Computed values

La2Te2HF in P-6m2; BLYP; bulk modulus 57 GPa
Cd4 Mn6 S3 Se6 Te1 in Pm, ferromagnetic; HSE06; largest local magnetic moment (spin contribution) 4.543 μB
F3 In2 P3 Sc2 in C2; LDA (remark: doubtful: it includes the strain energy of another functional's geometry); formation enthalpy -1.76 eV per atom
Al7 Cd1 in Fm-3m; GAM (remark: without LO-TO splitting); ω_max(Γ) 361 1/cm
divanadium pentasulfide (V2S5) in P21/m, uniaxial [010] strain of +1%; rev-vdW-DF2; mean density of states in a window of roughly ±0.4 eV centred on E_F 0.270 states/eV per atom; energy relative to the unstrained structure 0.708 meV per atom; uniaxial normal stress (compression negative) 1.171 GPa
F6 Hf1 Nb1 in Fm-3m; PBEsol (remark: doubtful: a missing or small moment may come from starting with too little spin, or none); formation enthalpy -2.97 eV per atom
Cu4Ni2SiGeO10 in Cm; PBEsol (remark: doubtful); volume per atom 11.4 Å3/atom
Pd3 Rh2 in R-3m, uniaxial [1-100] strain of -0.8%; PET-OMat-S (machine-learned potential); volume per atom 14.7 Å3/atom